Relaxed structures from a DFT study of interstitial B at the Si core of the basal 90° Shockley partial in SiC (P63mc)

They can include metastable forms and reference structures, such as a clean host or a free molecule. Learned potentials proposed many of the starting structures, and made any amorphous part.

The defect in the dipole's cell (BC448Si448, charge -3), relaxed in r2SCAN:
897
Lattice="19.5527 -20.1928 -1.5565 17.7566 20.1928 1.5522 0 0 12.3107" pbc="T T T"
Si 8.973 -2.388 -0.185
C 8.887 -5.505 -0.064
C 17.594 -17.961 -0.001
Si 19.374 -17.342 -0.001
C 19.463 -15.448 -0.006
Si 15.945 -14.789 -0.004
Si 21.246 -14.825 -0.009
C 15.978 -12.896 -0.007
C 21.287 -12.923 -0.013
Si 14.209 -12.273 -0.009
Si 19.514 -12.289 -0.011
Si 24.853 -12.31 -0.022
C 14.206 -10.396 -0.011
C 19.521 -10.396 -0.012
C 24.864 -10.404 -0.019
Si 12.429 -9.792 -0.014
Si 17.742 -9.765 -0.011
Si 23.08 -9.76 -0.016
Si 28.431 -9.757 -0.022
C 12.41 -7.915 -0.02
C 17.718 -7.872 -0.012
C 23.066 -7.858 -0.015
C 28.439 -7.837 -0.02
Si 8.881 -7.357 -0.037
Si 14.17 -7.284 -0.013
Si 19.488 -7.241 -0.012
Si 24.848 -7.208 -0.016
Si 30.228 -7.193 -0.024
C 14.127 -5.405 -0.01
C 19.431 -5.353 -0.011
C 24.807 -5.319 -0.017
C 30.253 -5.288 -0.028
Si 10.642 -4.889 -0.02
Si 5.406 -4.815 -0.021
Si 15.873 -4.749 -0.008
Si 21.2 -4.707 -0.014
Si 32.071 -4.68 -0.012
Si 26.598 -4.646 -0.031
C 10.651 -3.057 -0.01
C 5.491 -2.928 -0.018
C 15.77 -2.857 -0.001
C 21.078 -2.816 -0.016
C 26.506 -2.788 -0.038
C 32.162 -2.788 -0.008
Si 13.988 -2.255 0.002
Si 3.79 -2.24 0.013
Si 19.268 -2.2 -0.008
Si 24.673 -2.128 -0.012
Si 30.358 -2.075 -0.002
C 13.781 -0.367 0.026
C 19.048 -0.316 -0.003
C 36.021 -0.303 0.01
C 30.746 -0.222 0.029
C 4.061 -0.348 0.076
Si 5.933 0.241 0.124
Si 11.99 0.228 0.07
Si 9.405 0.203 1.202
C 8.071 -3.03 1.363
B 27.006 -0.18 1.358
C 8.969 2.094 1.413
C 20.243 -17.979 1.541
C 22.125 -15.467 1.532
C 16.819 -15.423 1.535
Si 23.922 -14.852 1.522
Si 18.589 -14.807 1.532
C 13.33 -12.872 1.531
C 18.629 -12.909 1.529
C 23.956 -12.942 1.52
Si 16.86 -12.279 1.529
Si 22.179 -12.297 1.525
C 11.549 -10.407 1.526
C 16.861 -10.394 1.528
C 22.189 -10.4 1.525
C 27.539 -10.412 1.516
Si 9.772 -9.811 1.52
Si 15.084 -9.775 1.528
Si 20.407 -9.763 1.527
Si 25.759 -9.754 1.52
C 9.763 -7.942 1.509
C 15.061 -7.891 1.526
C 20.387 -7.865 1.527
C 25.756 -7.842 1.522
Si 11.528 -7.327 1.525
Si 16.823 -7.256 1.528
Si 22.165 -7.227 1.525
Si 27.542 -7.177 1.52
C 6.255 -5.458 1.515
C 11.506 -5.464 1.528
C 16.769 -5.371 1.53
C 22.112 -5.336 1.525
C 27.535 -5.272 1.518
Si 8.027 -4.88 1.456
Si 13.24 -4.788 1.528
Si 18.525 -4.726 1.529
Si 23.893 -4.679 1.521
Si 29.352 -4.614 1.51
C 2.89 -2.873 1.543
C 13.165 -2.896 1.54
C 18.407 -2.834 1.531
C 23.772 -2.789 1.518
C 29.378 -2.725 1.499
Si 6.372 -2.36 1.527
Si 11.395 -2.312 1.525
Si 16.61 -2.217 1.539
Si 21.948 -2.177 1.524
Si 33.101 -2.161 1.543
Si 27.482 -2.038 1.533
C 21.691 -0.298 1.522
C 33.399 -0.275 1.548
Si 19.902 0.323 1.532
Si 35.174 0.336 1.549
Si 25.199 0.411 1.525
C 14.38 2.177 1.548
C 19.726 2.218 1.538
C 24.946 2.305 1.548
Si 5.184 2.795 1.546
Si 10.753 2.757 1.514
Si 16.155 2.82 1.543
Si 21.481 2.853 1.536
C 5.252 4.695 1.536
C 10.689 4.659 1.529
C 16.067 4.712 1.539
C 21.398 4.744 1.539
Si 7.058 5.308 1.507
Si 12.47 5.317 1.537
Si 17.841 5.353 1.539
Si 23.158 5.386 1.542
C 7.079 7.227 1.523
C 12.444 7.226 1.537
C 17.796 7.249 1.54
C 23.118 7.274 1.541
C 28.425 7.324 1.546
Si 10.655 7.858 1.534
Si 16.013 7.871 1.54
Si 21.345 7.879 1.54
Si 26.652 7.908 1.544
C 10.657 9.771 1.537
C 16.005 9.764 1.541
C 21.328 9.761 1.54
C 26.643 9.776 1.536
Si 14.227 10.407 1.541
Si 19.558 10.393 1.541
Si 24.868 10.377 1.537
C 24.864 12.249 1.533
C 14.249 12.31 1.544
C 19.57 12.285 1.543
Si 16.035 12.933 1.545
Si 21.345 12.895 1.541
C 21.388 14.778 1.543
C 11.154 -0.422 1.591
C 1.354 -0.318 1.559
C 16.386 -0.332 1.556
Si 3.155 0.301 1.572
Si 14.57 0.284 1.581
Si 29.943 0.441 1.616
C 3.36 2.192 1.555
C 30.102 2.343 1.561
Si 26.7 2.89 1.575
Si 31.865 2.909 1.552
C 26.679 4.802 1.562
C 31.938 4.801 1.552
Si 28.427 5.448 1.55
C 16.093 14.824 1.55
Si 17.886 15.45 1.551
C 18.006 17.345 1.56
Si 16.25 17.997 1.561
C 6.747 -0.525 1.76
C 28.347 -0.23 2.183
C 8.278 -0.529 2.472
Si 8.807 -2.359 2.906
Si 8.881 -7.343 3.043
C 8.876 -5.481 3.019
Si 10.616 -4.833 3.049
Si 24.664 -2.122 3.045
Si 7.943 2.719 2.972
C 7.956 4.64 3.025
C 17.59 -17.96 3.078
Si 19.372 -17.341 3.078
C 19.461 -15.446 3.073
Si 15.957 -14.776 3.074
Si 21.244 -14.824 3.069
C 15.983 -12.889 3.07
C 21.285 -12.922 3.065
Si 14.209 -12.277 3.072
Si 19.513 -12.288 3.068
Si 24.855 -12.312 3.056
C 14.208 -10.4 3.068
C 19.52 -10.396 3.067
C 24.866 -10.404 3.06
Si 12.431 -9.796 3.064
Si 17.741 -9.766 3.068
Si 23.083 -9.758 3.063
Si 28.431 -9.753 3.056
C 12.417 -7.925 3.059
C 17.717 -7.873 3.067
C 23.07 -7.853 3.064
C 28.438 -7.831 3.061
Si 14.172 -7.284 3.063
Si 19.487 -7.241 3.067
Si 24.854 -7.2 3.06
Si 30.226 -7.184 3.063
C 14.13 -5.406 3.063
C 19.429 -5.354 3.068
C 24.818 -5.304 3.062
C 30.247 -5.271 3.067
Si 5.407 -4.821 3.065
Si 15.872 -4.746 3.069
Si 21.198 -4.708 3.064
Si 32.066 -4.667 3.067
Si 26.609 -4.617 3.06
C 5.496 -2.942 3.074
C 10.574 -2.937 3.055
C 15.766 -2.853 3.075
C 21.074 -2.818 3.064
C 32.146 -2.777 3.077
C 26.524 -2.723 3.072
Si 3.784 -2.249 3.083
Si 13.978 -2.248 3.084
Si 19.266 -2.199 3.07
Si 30.317 -2.028 3.053
C 3.977 -0.351 3.115
C 13.695 -0.366 3.138
C 19.04 -0.316 3.067
C 24.302 -0.26 3.051
C 36.027 -0.301 3.095
C 30.86 -0.196 3.112
Si 5.767 0.239 3.148
Si 0.513 0.32 3.104
Si 17.248 0.309 3.082
Si 22.528 0.344 3.062
Si 32.585 0.376 3.095
C 6.072 2.129 3.069
C 11.662 2.119 3.085
C 17.068 2.204 3.079
C 22.352 2.24 3.077
C 32.731 2.276 3.092
Si 2.491 2.829 3.097
Si 13.454 2.783 3.087
Si 18.828 2.839 3.074
Si 24.093 2.896 3.075
Si 34.494 2.876 3.088
Si 29.293 3.003 3.107
C 13.377 4.681 3.078
C 18.74 4.729 3.076
C 24.036 4.784 3.086
C 29.31 4.867 3.093
Si 9.76 5.281 3.063
Si 15.158 5.336 3.079
Si 20.505 5.367 3.076
Si 25.795 5.42 3.085
Si 31.076 5.441 3.089
C 9.759 7.207 3.071
C 15.121 7.239 3.079
C 20.461 7.259 3.077
C 25.77 7.302 3.081
Si 7.978 7.865 3.066
Si 13.333 7.864 3.078
Si 18.684 7.875 3.078
Si 23.998 7.892 3.078
Si 29.31 7.915 3.083
C 13.33 9.768 3.079
C 18.67 9.763 3.079
C 23.983 9.766 3.076
Si 11.55 10.428 3.076
Si 16.897 10.4 3.08
Si 22.212 10.385 3.078
C 11.565 12.347 3.078
C 16.917 12.297 3.083
C 22.215 12.268 3.079
Si 18.696 12.917 3.083
Si 23.989 12.864 3.072
Si 13.36 12.962 3.082
C 18.752 14.806 3.087
C 13.406 14.855 3.086
Si 20.536 15.426 3.085
Si 15.212 15.474 3.089
C 15.327 17.368 3.097
Si 18.91 17.979 3.099
Si 11.82 0.219 3.186
C 27.551 2.397 3.179
Si 27.949 0.615 3.665
Si 8.34 0.212 4.294
C 8.057 -3.009 4.496
C 8.797 2.08 4.503
C 20.239 -17.978 4.617
C 22.124 -15.466 4.607
C 16.814 -15.43 4.614
Si 23.921 -14.851 4.598
Si 18.587 -14.81 4.613
C 13.324 -12.884 4.611
C 18.627 -12.912 4.608
C 23.955 -12.941 4.595
Si 16.858 -12.281 4.61
Si 22.179 -12.296 4.602
C 11.55 -10.407 4.603
C 16.86 -10.395 4.608
C 22.19 -10.398 4.603
C 27.538 -10.412 4.593
Si 9.772 -9.811 4.595
Si 15.083 -9.775 4.606
Si 20.408 -9.762 4.605
Si 25.76 -9.751 4.598
C 9.764 -7.944 4.582
C 15.06 -7.889 4.604
C 20.388 -7.863 4.605
C 25.759 -7.835 4.6
Si 11.527 -7.325 4.588
Si 16.822 -7.256 4.606
Si 22.167 -7.224 4.603
Si 27.545 -7.171 4.601
C 6.256 -5.464 4.597
C 11.505 -5.458 4.581
C 16.767 -5.371 4.607
C 22.115 -5.332 4.604
C 27.534 -5.254 4.608
Si 8.019 -4.871 4.556
Si 13.246 -4.799 4.602
Si 18.524 -4.726 4.607
Si 23.897 -4.671 4.6
Si 29.333 -4.58 4.6
C 2.893 -2.867 4.624
C 13.179 -2.917 4.612
C 18.405 -2.834 4.609
C 23.784 -2.78 4.6
C 29.325 -2.617 4.614
Si 11.414 -2.365 4.625
Si 6.376 -2.301 4.609
Si 16.61 -2.217 4.614
Si 21.943 -2.174 4.603
Si 33.112 -2.162 4.605
Si 27.37 -2.038 4.615
C 16.398 -0.331 4.62
C 21.655 -0.297 4.592
C 33.4 -0.275 4.64
Si 14.594 0.286 4.638
Si 19.879 0.323 4.606
Si 35.176 0.338 4.636
Si 25.078 0.383 4.596
Si 30.018 0.562 4.601
C 3.374 2.187 4.639
C 14.396 2.18 4.621
C 19.713 2.219 4.614
C 24.949 2.289 4.627
C 30.175 2.428 4.649
Si 10.684 2.685 4.598
Si 5.204 2.781 4.63
Si 16.162 2.824 4.618
Si 21.465 2.858 4.608
Si 31.912 2.95 4.635
C 10.656 4.619 4.608
C 5.26 4.685 4.616
C 16.071 4.714 4.616
C 21.391 4.749 4.614
C 31.956 4.827 4.629
C 26.657 4.854 4.647
Si 7.065 5.295 4.587
Si 12.453 5.298 4.614
Si 17.843 5.354 4.616
Si 23.147 5.403 4.613
Si 28.426 5.448 4.634
C 7.082 7.22 4.601
C 12.435 7.216 4.615
C 17.798 7.251 4.617
C 23.114 7.286 4.615
C 28.426 7.323 4.626
Si 10.652 7.859 4.611
Si 16.014 7.871 4.617
Si 21.341 7.884 4.616
Si 26.649 7.908 4.618
C 10.656 9.773 4.613
C 16.005 9.765 4.618
C 21.325 9.764 4.617
C 26.642 9.775 4.611
Si 14.227 10.41 4.617
Si 19.556 10.394 4.618
Si 24.868 10.38 4.613
C 14.249 12.313 4.619
C 19.569 12.285 4.621
C 24.865 12.254 4.61
Si 16.036 12.934 4.621
Si 21.344 12.895 4.619
C 16.093 14.825 4.625
C 21.387 14.777 4.621
Si 17.887 15.452 4.627
C 18.007 17.348 4.637
Si 16.251 17.998 4.636
C 6.596 -0.405 4.689
C 1.37 -0.318 4.653
Si 3.183 0.296 4.673
Si 26.664 2.991 4.661
C 11.024 -0.535 4.836
C 26.821 -0.226 4.815
C 9.482 -0.556 5.513
Si 8.973 -2.388 5.97
Si 21.245 -14.826 6.147
C 15.972 -12.903 6.147
C 21.286 -12.923 6.143
Si 14.204 -12.278 6.148
Si 19.512 -12.29 6.146
Si 24.853 -12.31 6.133
C 14.205 -10.399 6.144
C 19.52 -10.397 6.144
C 24.865 -10.402 6.137
Si 12.428 -9.791 6.141
Si 17.742 -9.766 6.145
Si 23.083 -9.756 6.14
Si 28.432 -9.758 6.132
C 12.41 -7.914 6.136
C 17.717 -7.873 6.145
C 23.072 -7.849 6.142
C 28.442 -7.838 6.135
Si 8.881 -7.357 6.119
Si 14.169 -7.283 6.143
Si 19.487 -7.241 6.144
Si 24.858 -7.196 6.139
Si 30.231 -7.196 6.13
C 8.888 -5.505 6.092
C 14.127 -5.404 6.145
C 19.429 -5.353 6.145
C 24.824 -5.294 6.143
C 30.26 -5.288 6.126
Si 10.642 -4.889 6.135
Si 5.406 -4.815 6.134
Si 15.872 -4.748 6.147
Si 21.197 -4.707 6.142
Si 32.078 -4.681 6.14
C 10.651 -3.057 6.146
C 5.491 -2.928 6.138
C 21.069 -2.816 6.141
C 32.171 -2.785 6.144
Si 19.26 -2.198 6.148
Si 30.382 -2.092 6.134
C 24.214 -0.261 6.117
Si 22.477 0.345 6.133
C 11.689 2.121 6.141
C 22.334 2.245 6.147
Si 7.954 2.722 6.091
Si 24.06 2.93 6.143
C 7.96 4.643 6.124
Si 9.761 5.284 6.142
C 9.76 7.21 6.148
Si 7.978 7.865 6.142
C 17.59 -17.964 6.158
Si 19.372 -17.344 6.157
C 19.461 -15.449 6.151
Si 15.938 -14.798 6.152
Si 26.617 -4.612 6.16
C 15.77 -2.856 6.154
C 26.555 -2.691 6.202
Si 13.988 -2.254 6.157
Si 3.79 -2.24 6.168
Si 24.638 -2.115 6.155
C 13.783 -0.366 6.182
C 4.061 -0.347 6.232
C 19.032 -0.314 6.154
C 36.023 -0.302 6.173
C 30.739 -0.217 6.157
Si 11.991 0.228 6.226
Si 0.503 0.321 6.18
Si 17.234 0.309 6.165
Si 32.535 0.368 6.163
C 6.103 2.138 6.185
C 17.063 2.203 6.16
C 32.721 2.262 6.175
C 27.501 2.372 6.211
Si 2.487 2.832 6.173
Si 13.466 2.795 6.152
Si 18.825 2.839 6.155
Si 34.49 2.867 6.172
Si 29.268 2.951 6.186
C 13.382 4.688 6.153
C 18.739 4.728 6.156
C 24.022 4.807 6.15
C 29.292 4.832 6.177
Si 15.162 5.339 6.154
Si 20.504 5.368 6.155
Si 31.064 5.424 6.167
Si 25.778 5.455 6.168
C 15.123 7.24 6.155
C 20.461 7.261 6.156
C 25.763 7.324 6.16
Si 13.334 7.863 6.152
Si 18.684 7.876 6.156
Si 23.991 7.901 6.156
Si 29.309 7.918 6.162
C 13.332 9.766 6.154
C 18.67 9.764 6.157
C 23.979 9.772 6.153
Si 11.552 10.423 6.151
Si 16.896 10.4 6.157
Si 22.209 10.387 6.156
C 11.57 12.338 6.152
C 16.916 12.298 6.16
C 22.214 12.269 6.156
Si 18.696 12.918 6.16
Si 23.989 12.862 6.151
Si 13.362 12.96 6.156
C 18.752 14.808 6.164
C 13.411 14.855 6.159
Si 20.536 15.429 6.163
Si 15.215 15.473 6.163
C 15.332 17.367 6.171
Si 18.912 17.98 6.179
Si 5.934 0.241 6.28
Si 27.146 0.544 6.49
Si 9.406 0.203 7.357
C 8.071 -3.03 7.518
Si 8.027 -4.88 7.612
Si 25.068 0.531 7.58
C 8.969 2.094 7.568
C 20.241 -17.981 7.697
C 22.125 -15.468 7.687
C 16.809 -15.433 7.69
Si 23.921 -14.852 7.677
Si 18.583 -14.813 7.688
C 13.327 -12.881 7.687
C 18.625 -12.914 7.684
C 23.955 -12.942 7.675
Si 16.855 -12.284 7.685
Si 22.179 -12.297 7.68
C 11.55 -10.406 7.681
C 16.86 -10.398 7.683
C 22.19 -10.398 7.68
C 27.539 -10.415 7.67
Si 9.772 -9.81 7.678
Si 15.083 -9.777 7.682
Si 20.408 -9.763 7.682
Si 25.76 -9.754 7.675
C 9.763 -7.942 7.665
C 15.061 -7.891 7.68
C 20.388 -7.864 7.682
C 25.76 -7.838 7.677
Si 11.528 -7.327 7.68
Si 16.822 -7.256 7.683
Si 22.166 -7.225 7.681
Si 27.55 -7.186 7.675
C 6.255 -5.458 7.671
C 11.507 -5.464 7.684
C 16.767 -5.371 7.685
C 22.111 -5.335 7.681
C 27.556 -5.277 7.677
Si 13.24 -4.788 7.684
Si 18.524 -4.726 7.685
Si 23.889 -4.675 7.678
Si 29.383 -4.648 7.679
C 2.89 -2.873 7.699
C 13.165 -2.896 7.696
C 18.404 -2.833 7.689
C 23.759 -2.788 7.676
C 29.457 -2.759 7.686
Si 6.372 -2.36 7.682
Si 11.395 -2.312 7.681
Si 16.608 -2.216 7.696
Si 21.931 -2.175 7.681
Si 33.111 -2.167 7.696
Si 27.654 -2.09 7.703
C 11.154 -0.422 7.747
C 1.355 -0.318 7.716
C 16.385 -0.331 7.716
C 21.659 -0.295 7.682
C 28.191 -0.254 7.74
C 33.372 -0.277 7.706
Si 3.155 0.3 7.729
Si 14.57 0.284 7.739
Si 19.882 0.325 7.693
Si 35.163 0.335 7.708
Si 29.953 0.388 7.724
C 3.36 2.192 7.711
C 14.381 2.178 7.704
C 19.717 2.22 7.694
C 30.09 2.288 7.721
C 24.894 2.394 7.693
Si 5.184 2.795 7.701
Si 10.753 2.758 7.669
Si 16.155 2.821 7.7
Si 21.468 2.86 7.692
Si 31.858 2.889 7.713
Si 26.642 3.018 7.727
C 5.252 4.695 7.691
C 10.689 4.659 7.684
C 16.067 4.712 7.696
C 21.392 4.749 7.695
C 31.925 4.782 7.706
C 26.654 4.875 7.709
Si 7.058 5.308 7.662
Si 12.471 5.317 7.692
Si 17.841 5.353 7.696
Si 23.147 5.401 7.699
Si 28.424 5.458 7.709
C 7.079 7.227 7.678
C 12.444 7.226 7.692
C 17.797 7.25 7.695
C 23.114 7.285 7.696
C 28.424 7.33 7.7
Si 10.655 7.858 7.689
Si 16.013 7.871 7.695
Si 21.341 7.884 7.696
Si 26.648 7.917 7.698
C 10.658 9.772 7.691
C 16.005 9.765 7.696
C 21.325 9.765 7.695
C 26.642 9.782 7.69
Si 14.227 10.407 7.694
Si 19.556 10.395 7.696
Si 24.865 10.38 7.692
C 14.248 12.311 7.696
C 19.569 12.286 7.698
C 24.863 12.25 7.689
Si 16.035 12.934 7.699
Si 21.344 12.897 7.696
C 16.093 14.825 7.703
C 21.388 14.779 7.698
Si 17.886 15.451 7.705
C 18.005 17.346 7.714
Si 16.25 17.997 7.713
C 6.747 -0.525 7.916
C 8.278 -0.529 8.627
Si 8.807 -2.359 9.061
C 24.329 -0.241 9.149
Si 7.943 2.719 9.127
C 17.583 -17.964 9.233
Si 19.366 -17.344 9.232
C 19.457 -15.449 9.227
Si 15.946 -14.788 9.229
Si 21.242 -14.825 9.224
C 15.979 -12.897 9.226
C 21.284 -12.923 9.219
Si 14.209 -12.278 9.225
Si 19.511 -12.29 9.222
Si 24.855 -12.312 9.21
C 14.208 -10.4 9.222
C 19.519 -10.398 9.221
C 24.866 -10.405 9.214
Si 12.431 -9.797 9.22
Si 17.741 -9.767 9.222
Si 23.083 -9.758 9.218
Si 28.433 -9.761 9.21
C 12.416 -7.925 9.214
C 17.717 -7.874 9.221
C 23.072 -7.851 9.218
C 28.443 -7.844 9.213
Si 8.881 -7.344 9.2
Si 14.171 -7.285 9.218
Si 19.487 -7.242 9.221
Si 24.857 -7.2 9.216
Si 30.231 -7.2 9.223
C 8.876 -5.481 9.175
C 14.13 -5.406 9.219
C 19.428 -5.354 9.222
C 24.824 -5.298 9.213
C 30.261 -5.291 9.231
Si 5.407 -4.821 9.22
Si 10.616 -4.833 9.204
Si 15.872 -4.747 9.225
Si 21.196 -4.707 9.221
Si 32.082 -4.691 9.228
Si 26.619 -4.623 9.202
C 5.496 -2.942 9.229
C 10.574 -2.937 9.211
C 15.765 -2.853 9.232
C 21.069 -2.817 9.222
C 32.182 -2.803 9.241
C 26.557 -2.708 9.168
Si 3.784 -2.25 9.238
Si 13.978 -2.248 9.24
Si 19.263 -2.2 9.228
Si 24.665 -2.115 9.184
Si 30.4 -2.098 9.243
C 19.044 -0.315 9.234
C 36.017 -0.302 9.25
Si 17.249 0.31 9.244
Si 22.533 0.35 9.199
C 6.072 2.129 9.224
C 11.662 2.119 9.24
C 17.069 2.204 9.237
C 22.345 2.245 9.231
C 32.711 2.253 9.25
C 27.502 2.423 9.241
Si 13.454 2.783 9.243
Si 18.83 2.839 9.235
Si 24.071 2.928 9.248
Si 34.48 2.864 9.246
C 7.957 4.64 9.18
C 13.377 4.681 9.233
C 18.741 4.729 9.235
C 24.026 4.806 9.246
C 29.301 4.846 9.24
Si 9.76 5.28 9.218
Si 15.159 5.335 9.235
Si 20.506 5.368 9.236
Si 31.066 5.427 9.246
Si 25.78 5.454 9.248
C 9.759 7.207 9.226
C 15.122 7.238 9.234
C 20.462 7.26 9.235
C 25.764 7.324 9.238
Si 7.978 7.864 9.22
Si 13.334 7.863 9.233
Si 18.685 7.876 9.235
Si 23.992 7.901 9.237
Si 29.31 7.918 9.238
C 13.332 9.767 9.234
C 18.67 9.764 9.235
C 23.979 9.771 9.233
Si 11.552 10.424 9.231
Si 16.897 10.4 9.235
Si 22.209 10.388 9.234
C 11.568 12.342 9.232
C 16.916 12.297 9.237
C 22.214 12.27 9.234
Si 18.696 12.918 9.238
Si 23.988 12.865 9.228
Si 13.363 12.957 9.235
C 18.752 14.807 9.242
C 13.411 14.851 9.238
Si 20.535 15.426 9.24
Si 15.216 15.472 9.243
C 3.978 -0.352 9.27
C 13.695 -0.366 9.295
C 30.776 -0.248 9.268
Si 5.767 0.239 9.304
Si 11.82 0.219 9.342
Si 0.508 0.319 9.259
Si 32.526 0.353 9.26
Si 2.49 2.828 9.253
Si 29.269 2.966 9.259
C 15.331 17.367 9.25
Si 18.909 17.979 9.254
Si 27.841 0.587 9.369
Si 8.34 0.212 10.449
C 26.824 -0.245 10.606
C 27.539 -10.414 10.748
C 9.764 -7.945 10.738
Si 11.527 -7.325 10.744
Si 27.547 -7.184 10.748
C 11.505 -5.458 10.737
C 27.538 -5.277 10.743
Si 8.019 -4.871 10.711
C 8.057 -3.009 10.651
C 23.79 -2.773 10.74
Si 25.12 0.391 10.719
C 8.797 2.08 10.658
Si 7.065 5.294 10.742
C 20.238 -17.979 10.769
C 22.124 -15.466 10.761
C 16.812 -15.432 10.769
Si 23.92 -14.851 10.752
Si 18.585 -14.811 10.767
C 13.33 -12.877 10.765
C 18.626 -12.913 10.763
C 23.955 -12.942 10.75
Si 16.858 -12.281 10.764
Si 22.178 -12.298 10.756
C 11.55 -10.409 10.759
C 16.86 -10.395 10.761
C 22.189 -10.4 10.756
Si 9.773 -9.813 10.752
Si 15.084 -9.775 10.76
Si 20.408 -9.762 10.759
Si 25.759 -9.755 10.752
C 15.06 -7.889 10.759
C 20.388 -7.863 10.759
C 25.758 -7.841 10.754
Si 16.822 -7.256 10.76
Si 22.167 -7.224 10.758
C 6.256 -5.464 10.752
C 16.767 -5.371 10.763
C 22.116 -5.332 10.756
Si 13.246 -4.799 10.758
Si 18.524 -4.727 10.762
Si 23.899 -4.669 10.753
Si 29.331 -4.593 10.757
C 2.893 -2.867 10.779
C 13.179 -2.918 10.768
C 18.405 -2.835 10.766
C 29.329 -2.625 10.755
Si 11.414 -2.365 10.781
Si 6.376 -2.301 10.765
Si 16.611 -2.218 10.771
Si 21.954 -2.175 10.753
Si 33.118 -2.169 10.779
Si 27.347 -2.062 10.76
C 6.596 -0.405 10.845
C 1.369 -0.319 10.806
C 16.4 -0.332 10.779
C 21.704 -0.295 10.753
C 33.376 -0.282 10.791
Si 3.182 0.296 10.828
Si 14.595 0.286 10.795
Si 19.905 0.323 10.767
Si 35.158 0.335 10.788
Si 29.825 0.529 10.808
C 3.374 2.186 10.794
C 14.397 2.18 10.777
C 19.723 2.218 10.773
C 24.958 2.291 10.764
C 30.133 2.389 10.793
Si 10.684 2.685 10.753
Si 5.204 2.781 10.785
Si 16.163 2.823 10.775
Si 21.476 2.855 10.776
Si 31.876 2.919 10.791
Si 26.667 3 10.782
C 10.656 4.619 10.763
C 5.259 4.685 10.771
C 16.072 4.713 10.773
C 21.396 4.746 10.775
C 31.942 4.806 10.783
C 26.657 4.862 10.777
Si 12.454 5.297 10.769
Si 17.843 5.354 10.773
Si 23.152 5.402 10.784
Si 28.429 5.449 10.785
C 7.082 7.219 10.756
C 12.436 7.215 10.77
C 17.798 7.25 10.773
C 23.115 7.285 10.778
C 28.427 7.325 10.776
Si 10.653 7.857 10.766
Si 16.015 7.871 10.772
Si 21.343 7.883 10.775
Si 26.65 7.907 10.779
C 10.658 9.769 10.768
C 16.006 9.765 10.773
C 21.326 9.764 10.773
C 26.642 9.775 10.77
Si 14.228 10.408 10.772
Si 19.556 10.394 10.774
Si 24.868 10.38 10.77
C 14.25 12.311 10.775
C 19.569 12.285 10.776
C 24.865 12.254 10.766
Si 16.036 12.933 10.777
Si 21.344 12.895 10.775
C 16.094 14.825 10.781
C 21.387 14.777 10.777
Si 17.887 15.452 10.783
C 18.006 17.348 10.792
Si 16.25 17.997 10.794
C 11.023 -0.535 10.991
C 9.482 -0.556 11.669
Si 27.704 0.539 12.055
Si 7.954 2.722 12.246
C 24.328 -0.258 12.284
Si 0.501 0.321 12.332
Si 17.242 0.309 12.32
Si 22.554 0.341 12.299
Si 32.519 0.358 12.33
C 6.103 2.138 12.341
C 11.688 2.12 12.296
C 17.067 2.203 12.316
C 22.361 2.238 12.308
C 32.713 2.257 12.328
C 27.534 2.423 12.289
Si 2.487 2.832 12.326
Si 13.466 2.794 12.307
Si 18.83 2.837 12.313
Si 24.104 2.892 12.319
Si 34.481 2.864 12.326
Si 29.278 2.98 12.323
C 7.96 4.643 12.28
C 13.382 4.687 12.309
C 18.74 4.727 12.312
C 24.04 4.782 12.314
C 29.306 4.857 12.327
Si 9.76 5.284 12.298
Si 15.161 5.338 12.309
Si 20.507 5.365 12.313
Si 25.799 5.42 12.334
Si 31.07 5.432 12.323
C 9.76 7.209 12.304
C 15.123 7.24 12.31
C 20.462 7.258 12.313
C 25.771 7.302 12.321
Si 7.978 7.864 12.298
Si 13.334 7.862 12.308
Si 18.685 7.875 12.312
Si 23.999 7.892 12.315
Si 29.31 7.914 12.317
C 13.333 9.765 12.31
C 18.67 9.763 12.313
C 23.983 9.766 12.31
Si 11.553 10.419 12.309
Si 16.897 10.4 12.313
Si 22.212 10.384 12.311
C 11.572 12.331 12.312
C 16.916 12.297 12.316
C 22.215 12.267 12.312
Si 18.696 12.918 12.316
Si 23.989 12.861 12.307
Si 13.364 12.954 12.316
C 13.415 14.846 12.321
C 18.752 14.808 12.32
Si 20.536 15.428 12.319
Si 15.217 15.47 12.323
C 15.336 17.364 12.331
Si 18.911 17.979 12.335
